DFT results

At the DFT-r2SCAN level, Ag substituting for Al at the (101)[010] symmetric tilt grain boundary in θ-CuAl2 (substituting for Al 1.6 Å from the boundary plane, one solute atom per 0.92 nm²) (remark: not checked against measurements; a lower structure of the clean boundary exists) shows a segregation energy relative to a substitutional site in bulk CuAl2 (negative = favorable segregation) of -0.24 eV.